DFT results

At the r2SCAN level, rhombohedral CsTiS2 (#160) (remark: doubtful) shows a mean density of states in a window of roughly ±0.2 eV centred on EF of 0.344 states/eV per atom and an average vF of 1.997 10⁵ m/s.
According to r2SCAN, rhombohedral AuIn2Bi (#160) has a ΔHf of -0.10 eV atom⁻¹.